Simulation summary

r2SCAN with semicore states gives a Zn atom (bonded to 4 O at 1.89 to 2.22 Å) in reduced-density amorphous InGaZnO₄ (ρ = 5.24 g cm⁻³) (defect-free, quenched sample 3) (remark: such values missed their lab check; a learned potential made the glass) a QCC C_Q for Zn-67 of 37.3 MHz.
HSE06 on r2SCAN geometries gives a Zn atom (bonded to 4 O; 3.32 Å from the defect) at an O vacancy holding one H (charge +1; as H on metal; the missing O was bonded to 1 In and 4 Zn; nearest metals Zn at 1.8 Å, Zn at 2.2 Å, In at 2.2 Å, Zn at 2.6 Å and Zn at 2.7 Å) in amorphous indium-zinc oxide (1:5 In:Zn) (remark: such values missed their lab check; a learned potential made the glass) a QCC C_Q for Zn-67 of -10.6 MHz.